Simulation summary

formula	space group	theory	energy relative to the R-3m phase [meV atom⁻¹]
rhombohedral CdMgO2	R3m	r²SCAN	96.64
rhombohedral SiP	R3m	MACE-MPA-0+D3(BJ) (machine-learned potential)	-12.88